Calculations on the (11-20) surface of RbAlSbH (R3m) (17.5 Å film) with GGA-PBEsol yield an electron affinity of 2.6 eV.

Calculations on the Mg-Pd-Au compound MgPdAu₆ (Fmmm) with GGA-PBEsol yield an incompressibility of 158 GPa.

With r²SCAN, we obtain for the Ca-Zn-Cd compound Ca₃ZnCd₃ (Imm2) an average nearest-neighbor distance around Cd (CN = 2) of 2.835 angstrom.

With PET-OMat-S (machine-learned potential), we obtain for the (110) surface of Ta-Mo-Fe compound Ta₃Mo₂Fe (P4/mmm) (8.9-Å-thick slab) a surface energy of 2.5 J/m^2.

With HSE03, we obtain for HfTa5N6 (P-3m1) a density of states within about 0.4 eV of the Fermi energy of 0.255 states/eV per atom.

Calculations on wurtzite CdO (P63mc) with DFT-LDA (remark: doubtful: it includes the strain energy of another functional's geometry) yield a formation energy from the elements of -1.2 eV per atom. Experimentally, CdO (monteponite, Fm-3m) has a formation enthalpy of -61.7 kcal/mol, or -1.34 eV/atom (298 K).

With GGA-PBEsol, we obtain for a neutral Fe-on-Ga antisite in Sc-Fe-Ga-Sn compound Sc₃FeGa₃Sn₂ (P-62m) (27-atom supercell) a density of states within about 0.4 eV of the Fermi energy of 0.508 states/eV per atom, a spin polarization near E_F of 1.76 %, a total spin magnetic moment of the cell of 3.053 μ_B and a largest local spin magnetic moment μ_spin of 2.195 μ_B.

With HSE, we obtain for the (11-20) surface of Ti₄InSnC₂ (titanium indium tin carbide) (P-6m2) (7.8-Å-thick slab) a density of states within about 0.2 eV of the Fermi energy of 0.425 states/eV per atom.